DFT results

[HISS] an O vacancy with added 2 F near the interface of Al2O3 on 4H-SiC(0001), 0.8 Å into the amorphous Al2O3 from interface 1, the Si face, (0001), of 4H-SiC against Al2O3 (remark: one site in one model; includes a wider rearrangement of the stack; not checked against measurements): E_bind(2 F) referenced to free atoms, positive for binding, q = 0 for both initial and final states = 11.23 eV, binding energy (positive if bound) relative to 2 free F atoms (Fermi level at mid-gap of 4H-SiC) = 11.23 eV, binding energy (positive if bound) relative to 2 free F atoms (Fermi level at the CBM of 4H-SiC) = 11.23 eV
[LAK on r²SCAN geometries] amorphous In-Ga-Zn-O (In:Ga:Zn = 2:1:3), O atom (bonded to 2 In and 1 Zn at 1.98 to 2.12 Å), defect-free, quenched sample 3 (remark: such values missed their lab check; a learned potential made the glass): ¹⁷O QCC (C_Q) = 4.63 MHz
[PBEsol] layered hexagonal (held flat) AlN with Mg on 16.7% of the cation sites and Hf on 16.7% of the cation sites, clamped to the wurtzite phase's (0001) plane at -2% biaxial strain, one quasi-random Al32Mg8Hf8N48 cell (remark: not checked against measurements): film energy relative to the wurtzite-type film = 365.9 meV per formula unit
[TASK on r²SCAN geometries] AlSb (F-43m) with Be replacing 3.12% of the Al atoms (5.4×10²⁰ cm⁻³), periodic array of neutral dopants, at the undoped r2SCAN+rVV10 lattice, no spin-orbit coupling (remark: the same calculation in HSE06 missed its lab check): rigid-band optical mass of the undoped host at the same hole density = 0.409 m₀, unscreened plasma frequency ħω_p (rigid-band model of the undoped host, same hole density) = 1.34 eV
[rev-vdW-DF2] amine-functionalized monoclinic HfO2(001) (3.8 bridging NH2 per nm², 3.8 bridging OH per nm²), band of the O-H stretch of hydrogen-bonded OH bonded to two Hf and Mo (one mode per cell) at the reacting site after the step N-H* + MoO2Cl2 → N-MoO2Cl* + HCl, 1.1 nm² cell (remark: not checked against measurements; the product may have lower forms): IIR per cell (E ⊥ surface) = 3.1 km/mol
[PBEsol ΔSCF on r²SCAN+rVV10 geometries] clean, distorted cubic TaN(100) surface, C atom (bonded to 2 H, N and C; one of 4 alike) of intact adsorbed Zr(NEtMe)4, coverage 0.65 per nm² (remark: its lab check passed, but had no case like this; the thin slab distorts; the surface is metastable, as it has a lower form; the slab is probably too thin, so it may be 0.4 eV off; the hole is probably overscreened in this small cell): C 1s core-level binding energy (CLBE, Fermi-level reference, aligned to one measured peak) = 286.36 eV
[r2SCAN] ScN [#225], in tension along [100], other stresses relaxed (remark: past the first instability in r2SCAN): lateral strain in the [010] direction at 20% elongation = -2.8 %, lateral strain in the [010] direction at 22.5% elongation = -3.0 %, lateral strain in the [010] direction at 25% elongation = -3.1 %
[HSE06] ZrHfO4 [#7], complex of a substitutional Ga impurity at the Hf site and a substitutional F impurity at the O site (GaHf–FO), polar orthorhombic phase, Hf and Zr in alternate (001) planes, charge -1, spin 1/2, on the O site with 2 Hf and 1 Zr at a mean 2.11 Å, about C1 symmetry, nucleus: F with 1 Hf at 2.07 Å and 1 Zr at 2.20 Å, part of the defect, 2.54 Å from the atom with the most spin (remark: this charge is never the stable one; in a test radical the isotropic part was over 25% off the all-electron value): Fermi contact hyperfine constant for ¹⁹F = 301 MHz, anisotropic ¹⁹F hyperfine constant b (A∥ = a + 2b) = 29.0 MHz
[r2SCAN] indium gallium oxide (amorphous, 1 In per 5 Ga), Ga atom (bonded to 4 O; to 5 O without the defect; 3.72 Å from the defect) at an O vacancy with one H 3.0 Å away (charge -1; as H on metal; the missing O was bonded to 3 Ga; the metals nearest to the vacant site are Ga at 1.4 Å, Ga at 1.7 Å, Ga at 2.2 Å, Ga at 3.5 Å and Ga at 3.5 Å) (remark: not checked against measurements; a learned potential made the glass; metals trap two of the electrons, and in HSE06 such forms are almost never as stable as charge +1; includes a lasting rearrangement of the glass; without the cell's charged background, about 0.2 eV higher per unit of positive charge; with the core hole its sign may differ): initial-state contribution to the Ga 1s binding energy shift from the average over Ga atoms in the defect-free film = -0.10 eV, Ga 1s binding energy shift without final-state effects, relative to the same atom in the absence of the defect = -0.07 eV
[r²SCAN on HSE06 geometries] tetragonal TiSrO3, complex of a substitutional Na impurity at the Sr site and a substitutional Na impurity at the Sr site (NaSr–NaSr), charge -1, spin 1/2, about C1 symmetry, nucleus: Na with 11 O at 2.60 to 2.97 Å, part of the defect, 6.19 Å from the atom with the most spin (remark: this charge is never the stable one; some of the distortion may be the host's own; the isotropic part lacks core polarization): a_iso(²³Na) = -0.03 MHz, anisotropic HFCC b for Na-23 (A_parallel = a + 2b) = 0.07 MHz
[r²SCAN+rVV10] tetragonal BaTiO3(001) thin film (space group P4mm) with platinum (001) top and bottom electrodes shorted together, 17 cation planes thick, ending in TiO2, fcc Pt strained to fit the film, abrupt single-domain model, with Sn in place of all the outermost cations at its top interface, polarized toward the top interface, at the interface that the polarization points away from (remark: not checked against measurements): O(film)–Pt(electrode) contacts per unit interface area = 12.7 per nm², d_min(O_film–Pt_electrode) = 2.10 Å, mean interfacial bond length between film O and electrode Pt = 2.10 Å, Ti(film)–Pt(electrode) contacts per unit interface area = 25.4 per nm², d_min(Ti_film–Pt_electrode) = 2.95 Å, mean interfacial bond length between film Ti and electrode Pt = 2.95 Å
[rev-vdW-DF2] HCOOH on O/Ru(0001) at an O precoverage of 9.8 atoms/nm², 1.02 nm² cell: Bader net charge Q_ads = 0.04 e, ΔWF on adsorption = -0.77 eV, highest harmonic vibrational frequency of the adsorbate = 3073 1/cm